Calculated properties

Pb2SbVO6 (space group Amm2), +0.75% biaxial strain in the (100) plane; GGA-PBE; cell parameter a 7.635 Å; b-axis length 6.283 Å; lattice constant c 8.185 Å; ρ 5.777 g/cm³; average nearest-neighbor distance 1.938 Å; shortest center-to-vertex distance in the V coordination polyhedron 1.699 Å